CaMo$_{2}$Ge$_{2}$C in P4/mmm, no. 123, neutral Ca-on-Mo antisite defect (Ca$_{Mo}$), 24-atom supercell, referenced to the pure elements by DFT-PBEsol => energy of formation 1.89 eV
HfSn2SiO8 in Immm, neutral Sn vacancy, 24-atom cell, from the pure elements by DFT-PBEsol (remark: doubtful) => energy of formation 10.95 eV
Ga$_{4}$BAs$_{4}$Sb in R3m, no. 160, neutral As vacancy (V$_{As}$) (site 1 of 4), 40-atom supercell, referenced to the pure elements by DFT-r2SCAN => energy of formation 1.84 eV
PdAu$_{6}$ in P4/mmm, no. 123, neutral Pd self-interstitial (Pd$_{i}$), supercell size: 28 atoms, chemical potential limit: Au-rich by DFT-r2SCAN => energy of formation -0.60 eV
CaMn$_{4}$Al$_{8}$ in I4/mmm, no. 139, neutral Mn vacancy (V$_{Mn}$), 26-atom supercell, referenced to the pure elements by DFT-HSE06 (remark: doubtful: it includes the strain energy of another functional's geometry) => energy of formation -6.90 eV
HfNi$_{4}$Al$_{3}$ in P4/mmm, no. 123, neutral Hf vacancy (V$_{Hf}$), 32-atom supercell, referenced to the pure elements by MS0 (remark: doubtful: it includes the strain energy of another functional's geometry) => energy of formation 3.09 eV
In$_{3}$Ga$_{4}$P$_{6}$As in Cm, no. 8, neutral As-on-Ga antisite defect (As$_{Ga}$) (site 4 of 4), 28-atom supercell, referenced to the pure elements by N12 (remark: doubtful: it includes the strain energy of another functional's geometry) => energy of formation 2.21 eV
Zr$_{3}$Ta$_{2}$Ge$_{3}$ in P6$_{3}$/mcm, no. 193, neutral Ta vacancy (V$_{Ta}$), 32-atom supercell, referenced to the pure elements by MS-B86bl (remark: doubtful: it includes the strain energy of another functional's geometry) => energy of formation 1.99 eV
Au$_{3}$In$_{4}$ in C2/m, no. 12, neutral Au vacancy (V$_{Au}$) (next to 1 Au and 7 In), supercell size: 28 atoms, chemical potential limit: Au-rich by DFT-r2SCAN => energy of formation 1.20 eV
Co$_{5}$Ge in Cmmm, no. 65, neutral interstitial O atom (O$_{i}$), supercell size: 36 atoms, chemical potential limit: Co-rich by SOGGA (remark: doubtful: it includes the strain energy of another functional's geometry) => energy of formation 0.20 eV
AgRhF4 in P21/c, neutral Rh vacancy, 24-atom cell, from the pure elements by SevenNet-l3i5 (machine-learned potential) => energy of formation 2.33 eV
CoPt$_{4}$Ni$_{3}$Si$_{8}$ in Pm, no. 6, neutral Pt vacancy (V$_{Pt}$) (site 1 of 4), 32-atom supercell, referenced to the pure elements by MACE-MPA-0 (machine-learned potential) => energy of formation 2.18 eV